Computed values

We ran binary-encounter-Bethe (BEB) theory on G0W0 levels//ωB97X-D3(BJ) on gaseous SiEtCl (name: chloro(ethyl)silicon) (remark: not checked against measurements) and found that its total cross section for ionization by electron impact at 70 eV is 13.2 Å², its total cross section for ionization by electron impact at 100 eV is 12.5 Å², its total cross section for ionization by electron impact at 200 eV is 9.47 Å², its total cross section for ionization by electron impact at 500 eV is 5.37 Å² and its total cross section for ionization by electron impact at 1000 eV is 3.20 Å². We ran binary-encounter-Bethe (BEB) theory on G0W0 levels//ωB97X-D3(BJ) on gaseous SbH2(NEtMe) (name: (ethylmethylamido)dihydridoantimony) (remark: not checked against measurements) and found that its total cross section for ionization by electron impact at 70 eV is 17.1 Å², its total cross section for ionization by electron impact at 100 eV is 16.3 Å², its total cross section for ionization by electron impact at 200 eV is 12.5 Å², its total cross section for ionization by electron impact at 500 eV is 7.16 Å² and its total cross section for ionization by electron impact at 1000 eV is 4.29 Å². When gaseous GeH2(vinyl) (name: dihydrido(vinyl)germanium) is calculated with binary-encounter-Bethe (BEB) theory on G0W0 levels//ωB97X-D3(BJ) (remark: not checked against measurements), the total cross section for ionization by electron impact at 70 eV is 9.91 Å², the total cross section for ionization by electron impact at 100 eV is 9.30 Å², the total cross section for ionization by electron impact at 200 eV is 7.00 Å², the total cross section for ionization by electron impact at 500 eV is 3.95 Å² and the total cross section for ionization by electron impact at 1000 eV is 2.35 Å². We ran binary-encounter-Bethe (BEB) theory on G0W0 levels//ωB97X-D3(BJ) on gaseous OPh (name: phenoxyl radical) (remark: not checked against measurements) and found that its total cross section for ionization by electron impact at 70 eV is 14.6 Å², its total cross section for ionization by electron impact at 100 eV is 14.4 Å², its total cross section for ionization by electron impact at 200 eV is 11.6 Å², its total cross section for ionization by electron impact at 500 eV is 6.91 Å² and its total cross section for ionization by electron impact at 1000 eV is 4.21 Å². When gaseous SiCl(SH) (name: chloro(sulfanyl)silicon) is calculated with binary-encounter-Bethe (BEB) theory on G0W0 levels//ωB97X-D3(BJ) (remark: not checked against measurements), the total cross section for ionization by electron impact at 70 eV is 11.2 Å², the total cross section for ionization by electron impact at 100 eV is 10.4 Å², the total cross section for ionization by electron impact at 200 eV is 7.69 Å², the total cross section for ionization by electron impact at 500 eV is 4.27 Å² and the total cross section for ionization by electron impact at 1000 eV is 2.53 Å². We ran binary-encounter-Bethe (BEB) theory on G0W0 levels//ωB97X-D3(BJ) on gaseous Hf(iPr)Cl3 (name: trichloro(isopropyl)hafnium) (remark: not checked against measurements) and found that its total cross section for ionization by electron impact at 70 eV is 23.2 Å², its total cross section for ionization by electron impact at 100 eV is 22.2 Å², its total cross section for ionization by electron impact at 200 eV is 17.3 Å², its total cross section for ionization by electron impact at 500 eV is 9.95 Å² and its total cross section for ionization by electron impact at 1000 eV is 5.98 Å². When gaseous BH2(NiPr2) (name: (diisopropylamino)borane) is calculated with binary-encounter-Bethe (BEB) theory on Hartree-Fock orbitals with an ωB97M-V threshold (remark: not checked against measurements), the total cross section for ionization by electron impact at 70 eV is 20.0 Å², the total cross section for ionization by electron impact at 100 eV is 19.6 Å², the total cross section for ionization by electron impact at 200 eV is 15.5 Å², the total cross section for ionization by electron impact at 500 eV is 9.11 Å² and the total cross section for ionization by electron impact at 1000 eV is 5.52 Å². When gaseous Si(nPr)Cl2 (name: dichloro(propyl)silicon) is calculated with binary-encounter-Bethe (BEB) theory on G0W0 levels//ωB97X-D3(BJ) (remark: not checked against measurements), the total cross section for ionization by electron impact at 70 eV is 18.8 Å², the total cross section for ionization by electron impact at 100 eV is 18.0 Å², the total cross section for ionization by electron impact at 200 eV is 13.8 Å², the total cross section for ionization by electron impact at 500 eV is 7.90 Å² and the total cross section for ionization by electron impact at 1000 eV is 4.73 Å². When gaseous SiHFCl (name: chlorofluorosilyl radical) is calculated with binary-encounter-Bethe (BEB) theory on G0W0 levels//ωB97X-D3(BJ) (remark: not checked against measurements), the total cross section for ionization by electron impact at 70 eV is 7.59 Å², the total cross section for ionization by electron impact at 100 eV is 7.44 Å², the total cross section for ionization by electron impact at 200 eV is 5.97 Å², the total cross section for ionization by electron impact at 500 eV is 3.54 Å² and the total cross section for ionization by electron impact at 1000 eV is 2.15 Å². We ran binary-encounter-Bethe (BEB) theory on Hartree-Fock orbitals with an ωB97M-V threshold on gaseous Sc(vinyl)3 (name: trivinylscandium) (remark: not checked against measurements) and found that its total cross section for ionization by electron impact at 70 eV is 18.6 Å², its total cross section for ionization by electron impact at 100 eV is 18.0 Å², its total cross section for ionization by electron impact at 200 eV is 14.1 Å², its total cross section for ionization by electron impact at 500 eV is 8.18 Å² and its total cross section for ionization by electron impact at 1000 eV is 4.94 Å². When gaseous AlH(CF3) (name: hydrido(trifluoromethyl)aluminium) is calculated with binary-encounter-Bethe (BEB) theory on G0W0 levels//ωB97X-D3(BJ) (remark: not checked against measurements), the total cross section for ionization by electron impact at 70 eV is 8.28 Å², the total cross section for ionization by electron impact at 100 eV is 8.44 Å², the total cross section for ionization by electron impact at 200 eV is 7.25 Å², the total cross section for ionization by electron impact at 500 eV is 4.58 Å² and the total cross section for ionization by electron impact at 1000 eV is 2.87 Å². When gaseous SbH2(NH2) (name: amidodihydridoantimony) is calculated with binary-encounter-Bethe (BEB) theory on G0W0 levels//ωB97X-D3(BJ) (remark: not checked against measurements), the total cross section for ionization by electron impact at 70 eV is 8.49 Å², the total cross section for ionization by electron impact at 100 eV is 7.94 Å², the total cross section for ionization by electron impact at 200 eV is 5.96 Å², the total cross section for ionization by electron impact at 500 eV is 3.35 Å² and the total cross section for ionization by electron impact at 1000 eV is 2.00 Å².